First-principles data

Q: What does r2SCAN give for copper germanium selenide (space group Cc) (300 K)?
A: The lattice thermal conductivity κ_L is 4.5 W/mK, the monoisotopic lattice thermal conductivity is 4.5 W/mK, the lattice thermal conductivity at a crystallite size of 100 nm is 2.1 W/mK, the lattice thermal diffusivity (D_lat) is 2.5 mm²/s, the isochoric heat capacity Cv is 1.83 MJ/(m³ K) and the heat-capacity-weighted anharmonic phonon linewidth as a percentage of frequency is 3.1.
Measurements on Cu2GeSe3 (tetragonal) find a thermal conductivity of 2.4 W/(m K) (300 K, with excess Ge).

Task: estimate the r2SCAN result for monoclinic Ni4B3 (600 K) (remark: metallic, and in good metals electrons carry most of the heat; by PBEsol, their part is 22 W/(m K) at 300 K; the lattice part leaves out scattering by electrons, so may be too high).
Answer: lattice thermal conductivity κ_L 3.2 W/mK, monoisotopic lattice thermal conductivity 3.3 W/mK, lattice thermal conductivity at a crystallite size of 100 nm 2.8 W/mK, lattice thermal diffusivity (D_lat) 0.70 mm²/s, isochoric heat capacity Cv 4.62 MJ/(m³ K) and heat-capacity-weighted anharmonic phonon linewidth as a percentage of frequency 3.8

Q: What does r2SCAN give for double perovskite Ba2ZnMoO6 (300 K)?
A: The lattice thermal conductivity κ_L is 4.2 W/mK, the monoisotopic lattice thermal conductivity is 4.2 W/mK, the lattice thermal conductivity at a crystallite size of 100 nm is 3.3 W/mK, the lattice thermal diffusivity (D_lat) is 1.6 mm²/s, the isochoric heat capacity Cv is 2.55 MJ/(m³ K) and the heat-capacity-weighted anharmonic phonon linewidth as a percentage of frequency is 2.7.

Task: estimate the r2SCAN result for Ga3PSe3 (space group Pmn21) (300 K).
Answer: lattice thermal conductivity κ_L 7.4 W/mK, monoisotopic lattice thermal conductivity 7.7 W/mK, lattice thermal conductivity at a crystallite size of 100 nm 4.4 W/mK, lattice thermal diffusivity (D_lat) 4.6 mm²/s, isochoric heat capacity Cv 1.61 MJ/(m³ K) and heat-capacity-weighted anharmonic phonon linewidth as a percentage of frequency 0.90

Task: estimate the r2SCAN result for Mg2Al3TiS8 (space group R-3m) (600 K).
Answer: a-axis lattice thermal conductivity 3.8 W/mK, lattice thermal conductivity κ_l in the b direction 3.8 W/mK and phonon thermal conductivity parallel to c 3.7 W/mK

Task: estimate the r2SCAN result for Ba3Sc2O5F2 (space group I4/mmm) (300 K).
Answer: a-axis lattice thermal conductivity 4.4 W/mK, lattice thermal conductivity κ_l in the b direction 4.4 W/mK and phonon thermal conductivity parallel to c 1.9 W/mK

Task: estimate the r2SCAN+U result for MnTi2SbO8 (space group Cmmm) (300 K).
Answer: a-axis lattice thermal conductivity 10 W/mK, lattice thermal conductivity κ_l in the b direction 9.1 W/mK and phonon thermal conductivity parallel to c 12 W/mK

Task: estimate the r2SCAN result for Zn2SnSiAs4 (space group I-4) (at 600 K).
Answer: a-axis lattice thermal conductivity 6.9 W/mK, lattice thermal conductivity κ_l in the b direction 6.9 W/mK and phonon thermal conductivity parallel to c 6.7 W/mK

Task: estimate the r2SCAN result for double perovskite Sr2GdNbO6 (300 K).
Answer: lattice thermal conductivity κ_L 2.4 W/mK, monoisotopic lattice thermal conductivity 2.4 W/mK, lattice thermal conductivity at a crystallite size of 100 nm 2.0 W/mK, lattice thermal diffusivity (D_lat) 1.0 mm²/s, isochoric heat capacity Cv 2.39 MJ/(m³ K) and heat-capacity-weighted anharmonic phonon linewidth as a percentage of frequency 3.8

Q: What does r2SCAN give for Sn3O4 (space group P42/mbc) (at 300 K)?
A: The a-axis lattice thermal conductivity is 5.3 W/mK, the lattice thermal conductivity κ_l in the b direction is 5.3 W/mK and the phonon thermal conductivity parallel to c is 11 W/mK.

Q: What does r2SCAN give for Cu2HgGeTeS3 (space group Cm) (300 K)?
A: The lattice thermal conductivity κ_L is 1.2 W/mK, the monoisotopic lattice thermal conductivity is 1.2 W/mK, the lattice thermal conductivity at a crystallite size of 100 nm is 0.83 W/mK, the lattice thermal diffusivity (D_lat) is 0.69 mm²/s, the isochoric heat capacity Cv is 1.76 MJ/(m³ K) and the heat-capacity-weighted anharmonic phonon linewidth as a percentage of frequency is 4.2.

Q: What does r2SCAN+U give for NaCr3O8 (space group C2/m) (300 K)?
A: The lattice thermal conductivity κ_L is 2.5 W/mK, the monoisotopic lattice thermal conductivity is 2.5 W/mK, the lattice thermal conductivity at a crystallite size of 100 nm is 2.2 W/mK, the lattice thermal diffusivity (D_lat) is 1.1 mm²/s, the isochoric heat capacity Cv is 2.27 MJ/(m³ K) and the heat-capacity-weighted anharmonic phonon linewidth as a percentage of frequency is 3.5.

Q: What does r2SCAN give for ordered Mg0.2Zn0.8S (space group P3m1) (300 K)?
A: The a-axis lattice thermal conductivity is 23 W/mK, the lattice thermal conductivity κ_l in the b direction is 23 W/mK and the phonon thermal conductivity parallel to c is 13 W/mK.

Task: estimate the r2SCAN+rVV10 result for ZnBeTe2 (space group Pmn21) (600 K).
Answer: a-axis lattice thermal conductivity 8.6 W/mK, lattice thermal conductivity κ_l in the b direction 7.6 W/mK and phonon thermal conductivity parallel to c 7.6 W/mK

Task: estimate the r2SCAN result for SrLaCuS3 (space group Pnma) (at 300 K).
Answer: a-axis lattice thermal conductivity 2.1 W/mK, lattice thermal conductivity κ_l in the b direction 2.8 W/mK and phonon thermal conductivity parallel to c 2.0 W/mK

Task: estimate the r2SCAN result for CaCuGeO4·H2O (space group P21/c) (600 K).
Answer: a-axis lattice thermal conductivity 2.7 W/mK, lattice thermal conductivity κ_l in the b direction 2.8 W/mK and phonon thermal conductivity parallel to c 2.7 W/mK